Q: What does DD-PBE0 on HSE06 geometries give for a Ge vacancy (V_Ge) in zinc-blende SiGe (#216) (an ordered alloy, charge -1, spin 1/2, about Cs symmetry, nucleus: Ge with 4 Si at 2.40 to 2.46 Å, 2.46 Å from the atom with the most spin) (remark: a lower, rearranged state exists; the state is in doubt; the ground state is unsure; the isotropic part lacks core polarization)?
A: The isotropic ⁷³Ge hyperfine constant is -18.0 MHz and the b(⁷³Ge) (hyperfine tensor with A∥ = a + 2b) is -2.53 MHz.